Simulation summary

ωB97M-V//r²SCAN+rVV10 predicts that ZnMe2 adsorbed on Si(100)-(2×1), with one H on each dimer atom (coverage 0.85 per nm², reacted: split into ZnCH3 (on Si) and CH3 (on Si), 1 Zn-C bond opened) (remark: not checked against measurements; other products may be lower) has a reactive chemisorption energy, gas-phase reference (negative = exothermic) of -0.67 eV.
vdW-DF2 gives BuSH adsorbed on W(110), with half a layer of O in threefold hollows (2×1) (coverage 0.88 per nm², reacted: split into C4H9S (on W) and H (on W), 1 S-H bond opened) (remark: not checked against measurements; other products may be lower) a reactive chemisorption energy, gas-phase reference (negative = exothermic) of -1.63 eV.
vdW-DF2 predicts that GaMe3 adsorbed on bare θ-TaN(0001), ending in Ta (coverage 1.12 per nm², reacted: split into GaCH3 (on Ta), CH2 (on Ta), H (on Ta) and CH3 (on Ta), 2 Ga-C and 1 C-H bonds opened) (remark: the same calculation in r2SCAN+rVV10 missed its lab check; the surface is metastable, as it has a lower form; other products may be lower) has a reactive chemisorption energy, gas-phase reference (negative = exothermic) of -4.23 eV.
rev-vdW-DF2//r²SCAN+rVV10 gives F2 on AlN(0001) where each top Al atom carries either NH2 (three in four) or NH3 (one in four) (coverage 1.00 per nm², reacted: split into HF (with H from the surface, unbound) and F (on Al), 1 F-F bond opened) (remark: not checked against measurements; the slab has an unscreened polarization field) a reactive chemisorption energy, gas-phase reference (negative = exothermic) of -5.24 eV.
ωB97M-V//r²SCAN+rVV10 gives O2 adsorbed on a-Si2N2O (1.7 NH2 nm⁻², 3.4 OH nm⁻², 3.4 NH nm⁻²) (coverage 0.85 per nm², reacted: split into O (on N) and O (on Si), 1 O-O bond opened) (remark: not checked against measurements; one small patch, and a learned potential made the glass; the surface is metastable, as it has a lower form; other products may be lower) a reactive chemisorption energy, gas-phase reference (negative = exothermic) of -0.08 eV.
rev-vdW-DF2//r²SCAN+rVV10 gives trifluoroacetylacetone (enol) adsorbed on hydroxylated monoclinic HfO2(-111), with 2.3 terminal OH and 2.3 bridging OH per nm² (coverage 0.76 per nm², reacted: split into C5H4O2F3 (on Hf) and H (on O), 1 O-H bond opened) (remark: not checked against measurements; other products may be lower) a reactive chemisorption energy, gas-phase reference (negative = exothermic) of -1.77 eV.
r²SCAN+rVV10 gives Ga(iPr)3 adsorbed on bare Cu(111) (coverage 0.67 per nm², reacted: split into GaC6H14 (on Cu) and C3H7 (on Cu), 1 Ga-C bond opened) (remark: this method missed its lab check; other products may be lower) a reactive chemisorption energy, gas-phase reference (negative = exothermic) of -1.73 eV.
r²SCAN+rVV10 gives HCl adsorbed on fluorinated wurtzite ZnO(10-10), with 11.9 F per nm² (coverage 0.75 per nm², reacted: split into Cl (on Zn) and H (on O), 1 Cl-H bond opened) (remark: not checked against measurements; the surface is metastable, as it has a lower form; other products may be lower) a reactive chemisorption energy, gas-phase reference (negative = exothermic) of -1.73 eV.
r²SCAN+rVV10 gives GaEt3 adsorbed on Ru(0001), with a quarter layer of O in hcp hollows (2×2) (coverage 0.99 per nm², reacted: split into GaC4H10 (on Ru) and C2H5 (on Ru), 1 Ga-C bond opened) (remark: not checked against measurements; other products may be lower) a reactive chemisorption energy, gas-phase reference (negative = exothermic) of -2.53 eV.
HSE06-D3//r²SCAN+rVV10 predicts that atomic N adsorbed on hydroxylated anatase TiO2(001), with 4.7 terminal OH per nm² (coverage 0.78 per nm², reacted: NH (with H from the surface, on O and Ti)) (remark: not checked against measurements; the real surface's reconstruction is left out; other products may be lower) has a reactive chemisorption energy, gas-phase reference (negative = exothermic) of -2.01 eV.
rev-vdW-DF2//r²SCAN+rVV10 gives InMe3 adsorbed on bare bixbyite In2O3(111) (coverage 0.56 per nm², reacted: split into InC2H6 (on O) and CH3 (on O), 1 In-C bond opened) (remark: not checked against measurements; electrons probably enter the slab's conduction band, so it's sensitive to the cell and method; other products may be lower) a reactive chemisorption energy, gas-phase reference (negative = exothermic) of -2.50 eV.
RPBE-D3//r²SCAN+rVV10 gives MeSO3H adsorbed on amorphous Si3N4 with 4.3 NH2 and 4.3 NH per nm² (coverage 0.86 per nm², reacted: split into CH3SO3 (on Si) and H (on N), 1 O-H bond opened) (remark: not checked against measurements; one small patch, and a learned potential made the glass; the surface is metastable, as it has a lower form; other products may be lower) a reactive chemisorption energy, gas-phase reference (negative = exothermic) of -2.00 eV.
r²SCAN+rVV10 predicts that TiN(111) with 1 ML O on the next N sites, H on 1/3 of the O, and adsorbed O2 (coverage 1.08 per nm², reacted: O2H (with H from the surface, on Ti)) (remark: not checked against measurements; an idealized termination; other products may be lower) has a reactive chemisorption energy, gas-phase reference (negative = exothermic) of -2.66 eV.
r²SCAN+rVV10 predicts that HfCl4 on clean β-Ga2O3(010) (coverage 0.73 per nm², reacted: split into HfCl3 (on Ga and O) and Cl (on Ga), 1 Hf-Cl bond opened) (remark: not checked against measurements; the surface is metastable, as it has a lower form; other products may be lower) has a reactive chemisorption energy, gas-phase reference (negative = exothermic) of -4.47 eV.
rev-vdW-DF2//r²SCAN+rVV10 predicts that CH2 adsorbed on α-quartz SiO2(0001) with 9.7 geminal silanols per nm² (coverage 0.70 per nm², reacted: CH3O (with OH from the surface, on Si)) (remark: the same calculation in r2SCAN+rVV10 missed its lab check; other products may be lower) has a reactive chemisorption energy, gas-phase reference (negative = exothermic) of -2.84 eV.
rev-vdW-DF2 predicts that SiI4 adsorbed on bare Rh(111) (coverage 1.01 per nm², reacted: split into SiI (on Rh) and 3 × I (on Rh), 3 I-Si bonds opened) (remark: the same calculation in r2SCAN+rVV10 missed its lab check) has a reactive chemisorption energy, gas-phase reference (negative = exothermic) of -6.94 eV.
RPBE-D3//r²SCAN+rVV10 predicts that BCl3 adsorbed on bare bixbyite Y2O3(111) (coverage 0.52 per nm², reacted: split into BCl2 (on O) and Cl (on Y), 1 B-Cl bond opened) (remark: not checked against measurements; other products may be lower) has a reactive chemisorption energy, gas-phase reference (negative = exothermic) of -3.69 eV.
RPBE predicts that SiH4 on clean β-Mo2N(001) (coverage 0.69 per nm², reacted: split into SiH (on Mo) and 3 × H (on Mo), 3 Si-H bonds opened) (remark: the same calculation in r2SCAN+rVV10 missed its lab check; the surface is metastable, as it has a lower form; other products may be lower) has a reactive chemisorption energy, gas-phase reference (negative = exothermic) of -2.07 eV.
r²SCAN+rVV10 predicts that TMIn adsorbed on the clean Ni(111) surface (coverage 1.20 per nm², reacted: split into InCH3 (on Ni) and 2 × CH3 (on Ni), 2 In-C bonds opened) (remark: this method missed its lab check; other products may be lower) has a reactive chemisorption energy, gas-phase reference (negative = exothermic) of -3.27 eV.
vdW-DF2 predicts that SiMe2(NMe2)2 adsorbed on Co(0001), with a full layer of H in fcc hollows (coverage 1.19 per nm², reacted: SiC6H19N2 (with H from the surface, unbound)) (remark: not checked against measurements; other products may be lower) has a reactive chemisorption energy, gas-phase reference (negative = exothermic) of -0.53 eV.
vdW-DF2 predicts that WCl5 on p(2×1)-O/Mo(110), 0.5 ML O in threefold hollows (coverage 0.89 per nm², reacted: split into WCl4 (on Mo and O) and Cl (on Mo), 1 W-Cl bond opened) (remark: not checked against measurements; other products may be lower) has a reactive chemisorption energy, gas-phase reference (negative = exothermic) of -2.21 eV.
r²SCAN+rVV10 predicts that MoOCl4 adsorbed on bare Cu2O(111) (coverage 0.81 per nm², reacted: split into MoOCl3 (on Cu and O) and Cl (on Cu), 1 Mo-Cl bond opened) (remark: not checked against measurements; the surface is metastable, as it has a lower form; other products may be lower) has a reactive chemisorption energy, gas-phase reference (negative = exothermic) of -4.54 eV.
r²SCAN+rVV10 gives Sn(NMe2)4 adsorbed on bare C54-TiSi2(001) (coverage 0.64 per nm², reacted: split into SnC2H6N (on Si and Ti), 2 × C2H6N (on Ti) and C2H6N (on Si), 3 Sn-N bonds opened) (remark: not checked against measurements; the thin slab distorts; the surface is metastable, as it has a lower form; other products may be lower) a reactive chemisorption energy, gas-phase reference (negative = exothermic) of -4.84 eV.
r²SCAN+rVV10 predicts that 1,3-dimethylimidazol-2-ylidene adsorbed on Si0.5Ge0.5(100)-(2×1), with one H on each dimer atom (coverage 0.82 per nm², reacted: C5H9N2 (with H from the surface, unbound)) (remark: not checked against measurements; one random arrangement of the alloy; other products may be lower) has a reactive chemisorption energy, gas-phase reference (negative = exothermic) of -1.17 eV.
ωB97M-V//r²SCAN+rVV10 predicts that HexSH adsorbed on hydroxylated monoclinic ZrO2(-111), with 4.5 bridging OH per nm² (coverage 0.75 per nm², reacted: split into C6H13S (on Zr) and H (on O), 1 S-H bond opened) (remark: not checked against measurements; other products may be lower) has a reactive chemisorption energy, gas-phase reference (negative = exothermic) of -1.31 eV.
r²SCAN+rVV10 gives HBr adsorbed on Ir(111), with a quarter layer of O in fcc hollows (2×2) (coverage 0.98 per nm², reacted: split into Br (on Ir) and H (on O), 1 Br-H bond opened) (remark: not checked against measurements; other products may be lower) a reactive chemisorption energy, gas-phase reference (negative = exothermic) of -1.44 eV.
HSE06-D3//r²SCAN+rVV10 predicts that H2O on an initially clean, non-crystalline InGaZnO4 surface (coverage 0.86 per nm², reacted: split into OH (on Ga and In) and H (on O), 1 O-H bond opened) (remark: not checked against measurements; one small patch, and a learned potential made the glass; other products may be lower) has a reactive chemisorption energy, gas-phase reference (negative = exothermic) of -1.26 eV.
HSE06-D3//r²SCAN+rVV10 predicts that HCl adsorbed on hydroxylated MgO(111), with 13.1 bridging OH per nm² (coverage 1.09 per nm², reacted: split into Cl (unbound) and H (on O), 1 Cl-H bond opened) (remark: not checked against measurements; other products may be lower) has a reactive chemisorption energy, gas-phase reference (negative = exothermic) of -1.20 eV.
r²SCAN+rVV10 predicts that 1,3-dimethylimidazol-2-ylidene adsorbed on 4H-SiC(0001), with one OH on each top Si atom (coverage 1.02 per nm², reacted: C5H9N2 (with H from the surface, unbound)) (remark: not checked against measurements; an idealized termination; other products may be lower) has a reactive chemisorption energy, gas-phase reference (negative = exothermic) of -0.98 eV.
vdW-DF2 gives MeSO3H adsorbed on bare RuO2(110) (coverage 0.85 per nm², reacted: split into CH3SO3 (on Ru) and H (on O), 1 O-H bond opened) (remark: the same calculation in r2SCAN+rVV10 missed its lab check) a reactive chemisorption energy, gas-phase reference (negative = exothermic) of -2.67 eV.
ωB97M-V//r²SCAN+rVV10 gives HCl adsorbed on GaN(0001), with NH2 on three in four of the top Ga atoms and NH3 on the rest (coverage 0.95 per nm², reacted: split into Cl (unbound) and H (on N), 1 Cl-H bond opened) (remark: not checked against measurements; the slab has an unscreened polarization field; other products may be lower) a reactive chemisorption energy, gas-phase reference (negative = exothermic) of -1.02 eV.
RPBE-D3//r²SCAN+rVV10 predicts that O2 on the bare p(2×2)-reconstructed Ge(100) surface with buckled dimers (coverage 0.78 per nm², reacted: split into 2 × O (on Ge), 1 O-O bond opened) (remark: the same calculation in r2SCAN+rVV10 missed its lab check; other products may be lower) has a reactive chemisorption energy, gas-phase reference (negative = exothermic) of -4.29 eV.